| Compound | Space group | Case | Functional | N(E) within ~0.4 eV of E_F [states/eV per atom] |
|---|---|---|---|---|
| Co2Hf5Sb | No. 69 | substitutional zirconium on the hafnium site (Zr(Hf)) (3-fold site), substitution level 1/20 | DFT-r2SCAN | 0.919 |